DFT results

Calculations on AgInTeSe (space group Pc) with HSE06 hybrid DFT yield a density ρ of 5.715 g/cc, a mean nearest-neighbour distance of 2.677 angstrom, an a of 7.296 angstrom, a lattice constant b of 7.633 angstrom, a c of 11.51 angstrom and an angle β between the conventional lattice vectors a and c of 128.9 °.